First-principles data

Calculations on BaMoF5 (space group C2/c) with r2SCAN+U and HSE06 yield a strongest infrared line of 477 cm-1, a strongest infrared line's intensity of 724 km/mol, a total infrared intensity of 2059 km/mol and a highest polar longitudinal frequency of 597 cm-1.